Simulation summary

compound, case, functional, remark, result
Cu at the coincidence interface of Ir(111) with β-Si3N4(0001), "substituting on the most compressed Ir site, one solute atom per 1.60 nm², matched at 25:3 surface cells, rotated by 30°, Si3N4 strained by 3.2% and 3.2%", r²SCAN, "not checked against measurements; an idealized interface, with no sites tried inside the Si3N4", segregation energy from a substitutional site in bulk Ir (negative if bound) -0.35 eV
gas-phase reaction Ti(OMe)3(OSiMe3) → Ti(OMe)3 + OSiMe3, -, a collision-limit estimate on ωB97M(2)//PBE0-D3(BJ), not checked against measurements, log10 of an upper bound on the high-pressure rate constant in s⁻¹ (200 °C) -31.3; log10 of an upper bound on the high-pressure rate constant in s⁻¹ (300 °C) -22.1; log10 of an upper bound on the high-pressure rate constant in s⁻¹ (400 °C) -15.6